Simulation summary

- Co₃Pt₇ (No. 123): r2SCAN+rVV10 maximum local magnetic moment 2.25 Bohr magnetons, magnetization 0.72 T, spin polarization ratio at the Fermi energy (absolute value) 43 %, energy by which FM order is favored over the best competing order 9 meV per magnetic atom
- (101) Hf₂Cr₂C₃ surface (No. 12): r2SCAN+rVV10 work function 3.94 eV
- (112̄0) BaCa₇Mg₄O₁₂ surface (No. 156): r²SCAN γ_surf 0.82 J m-2
- Sm₅In₂Te₂ (No. 64): r2SCAN+rVV10 volume 29.7 Å^3/atom
- C40 NbSi2 (P6222), (10-11) surface: LDA γ_surf 2.24 J m-2
- As₂Te₂S (No. 166): HSE calculated Eg^dir 0.95 eV, calculated band gap with SOC 0.70 eV
- BeGa2SiN4 (I-42m): HSE calculated band gap Eg 4.70 eV
- SmCoC2 (Cc): r2SCAN+rVV10 (remark: 4f moments left out; the magnetic order is undecided) maximum local magnetic moment 0.29 Bohr magnetons, magnetization 0.00 T, spin polarization ratio at the Fermi energy (absolute value) 0.00 %, energy by which FM order is favored over the best competing order -3 meV per magnetic atom